Within r2SCAN+SOC, the (0001) surface plane of rhombohedral TaIr3 (space group No. 166) (17.8 Å thick film) is found to have a work function Φ of 5.43 eV. The (11-20) surface plane of hexagonal TiNb2N3 (space group No. 187) (7.3 Å thick film) was studied in DFT-r2SCAN, where its work function Φ equals 4.08 eV. The (100) surface plane of orthorhombic BaInP (space group No. 62) (7.6 Å thick film) was studied in DFT-r2SCAN, where its work function Φ equals 3.23 eV. The (100) surface plane of tetragonal FeRh2Pt (space group No. 119) (7.6 Å thick film) was studied in vdW-DF2, where its work function Φ equals 5.34 eV.